Calculated properties

When trigonal N₃ScSn₂ (P3̄m1, trigonal) is calculated with LDA (remark: doubtful: it includes the strain energy of another functional's geometry), the ΔEf is -0.67 eV atom⁻¹.

We ran HSE06 on tetragonal O₆PtSr₂Zr (I4/m, tetragonal) and found that its ΔEf is -2.56 eV atom⁻¹.

We ran BEEF-vdW on CoPt5 (P4/mmm) (remark: doubtful) and found that its ΔEf is -0.04 eV atom⁻¹.